| Crystal | Symmetry | Theory | Remark | Magnetic moment per atom [μB per atom] |
|---|---|---|---|---|
| ferrous aluminate (FeAl2O4) | Fd-3m | vdW-DF-cx | in its own antiferromagnetic order | 0.00 |